Computed values

[r2SCAN] Ba2Hg [I4/mmm, tetragonal]: intrinsic resistivity at 300 K = 39.3 uOhm cm
[r2SCAN] TiCuAl2 [P4/mmm, tetragonal]: intrinsic resistivity at 300 K = 10.9 uOhm cm
[r2SCAN] Ra2IrH4 [I4/mmm]: intrinsic resistivity at 300 K = 16.3 uOhm cm
[PBEsol] Hf2ReRh [Fm-3m, cubic]: intrinsic resistivity at 300 K = 8.9 uOhm cm